ωB97X-D3(BJ) predicts that gaseous Al(NH2)⁺ (doublet, cation of: amidoaluminium) has a vibrational zero-point energy of 0.659 eV.